Compound & Space group & System & Theory & Remark & Result \\
\hline
rhombohedral KLaSSe (11$\bar{2}$0) & R3m & 8.6 Å slab & r²SCAN & - & surface energy 0.7 J/m² \\
cubic VRuCoGa & F$\bar{4}$3m & - & MS-B86bl & - & density of states within about 0.2 eV of the Fermi level 0.555 states/eV per atom; mean Fermi velocity 2.391 10⁵ m/s; spin polarisation near the Fermi level 96.85 %; largest spin moment on one atom 1.065 μB \\
monoclinic VFeCo$_{4}$B$_{8}$ & C2/m & - & r2SCAN+rVV10 & doubtful: it includes the strain energy of another functional's geometry & energy of mixing from FeCo2B4 and VCo2B4 in the Immm structure 5.317 meV/atom \\
cubic Cs$_{2}$TlMnCl$_{6}$ & Fm$\bar{3}$m & Tl$_{\mathrm{Cs}}^{0}$, simulation box of 40 atoms & r²SCAN & - & mean outward shift of the defect site's first shell of neighbours -0.052 Å; largest shift of a host atom 0.054 Å \\